Calculated properties

Q: What does HSE06 give for InAl3N3As [Pm] (remark: doubtful: it includes the strain energy of another functional's geometry)?
A: The ΔHf is -0.74 eV atom⁻¹.

Task: estimate the r²SCAN+SOC result for Mo2RhC [P63/mmc].
Answer: ΔHf -0.06 eV atom⁻¹

Q: What does r2SCAN give for ordered Zr0.5Ti0.5Se2 [C2/m] (remark: doubtful: it includes the strain energy of another functional's geometry)?
A: The ΔHf is -1.42 eV atom⁻¹.

Task: estimate the MS-B86bl result for TaW2N3 [R32].
Answer: ΔHf -0.25 eV atom⁻¹

Task: estimate the optB86b-vdW result for Sn2Ge4Se2Te3S [Cm] (remark: doubtful: it includes the strain energy of another functional's geometry).
Answer: ΔHf -0.27 eV atom⁻¹

Q: What does TM give for In3PSb2 [Pmm2] (remark: doubtful: it includes the strain energy of another functional's geometry)?
A: The ΔHf is -0.03 eV atom⁻¹.

Q: What does r2SCAN give for LaCuPdIn [R3m]?
A: The ΔHf is -0.56 eV atom⁻¹.

Task: estimate the PET-OMat-S (machine-learned potential) result for ordered In0.5Al0.5Sb0.25As0.75 [P-4m2].
Answer: ΔHf -0.28 eV atom⁻¹